Simulation summary

- Ca2GeS4 (space group Fddd): TM (remark: doubtful: it includes the strain energy of another functional's geometry) formation energy per atom -1.45 eV per atom
- BaSrAgBi (space group F-43m): GAM (remark: doubtful: it includes the strain energy of another functional's geometry) formation energy per atom -0.39 eV per atom
- PdNi2Sn (space group P4/mmm): DFT-PBEsol formation energy per atom -0.30 eV per atom
- barium iridium trioxide (space group C2/c): SevenNet-0 (machine-learned potential) formation energy per atom -1.60 eV per atom
- PtPdTe4 (space group C2/m): r2SCAN+D3(BJ) (remark: doubtful: it includes the strain energy of another functional's geometry) formation energy per atom -0.38 eV per atom
- Hf2TiRu6Fe3C3 (space group C2/m): DFT (r2SCAN) formation energy per atom -0.23 eV per atom
- MgNi2As (space group Cmcm): PET-OMat-S (machine-learned potential) formation energy per atom -0.32 eV per atom
- TaNbMo2Se8 (space group Cm): r2SCAN+D3(BJ) formation energy per atom -0.84 eV per atom
- Cs2KNa3I6 (space group Cm): SOGGA (remark: doubtful: it includes the strain energy of another functional's geometry) formation energy per atom -1.48 eV per atom
- Bi2SSeTe (space group P2_1/m): r2SCAN+D3(BJ) formation energy per atom -0.38 eV per atom
- RuRhCoAl (space group P3m1): hybrid DFT (HSE06) (remark: doubtful: it includes the strain energy of another functional's geometry) formation energy per atom -0.36 eV per atom
- Ca2AuBi (space group Fm-3m): hybrid DFT (HSE06) (remark: doubtful: it includes the strain energy of another functional's geometry) formation energy per atom -0.87 eV per atom
- Y2Hf2N3 (space group C2/m): DFT (r2SCAN) formation energy per atom -1.68 eV per atom
- Hf2Au2In (space group P4_2/mnm): SOGGA11 formation energy per atom -0.61 eV per atom
- Ga2Al2PAs3 (space group Pmm2): WC formation energy per atom -0.40 eV per atom
- MgCd3TeSe3 (space group R3m): SCAN formation energy per atom -0.80 eV per atom
- Ta2Nb3Fe (space group Cm): r2SCAN+rVV10 (remark: doubtful: it includes the strain energy of another functional's geometry) formation energy per atom 0.05 eV per atom
- IrNi3Se8 (space group P-3m1), two-dimensional structure, 1-layer slab: HSE06+D3(BJ) (remark: doubtful: it includes the strain energy of another functional's geometry) formation energy per atom -0.14 eV per atom
- Co6GaAl5 (space group Cmmm): MACE-MPA-0 (machine-learned potential) formation energy per atom -0.55 eV per atom
- Zr3Ti3Ge2P (space group P-62m): PET-OMAD-S (machine-learned potential) formation energy per atom -0.99 eV per atom
- NiAl5 (space group P-3m1): MACE-MPA-0 (machine-learned potential) formation energy per atom -0.15 eV per atom
- Sc3CF3 (space group R-3): PET-MAD-S 1.6 (machine-learned potential) (remark: doubtful: it includes the strain energy of another functional's geometry) formation energy per atom -2.70 eV per atom
- Ba2IrCuS4O2 (space group C2/m): DFT (LDA) (remark: doubtful: it includes the strain energy of another functional's geometry) formation energy per atom -1.39 eV per atom
- RbBaBr3 (space group Pmmn): MACE-MPA-0 (machine-learned potential) formation energy per atom -2.17 eV per atom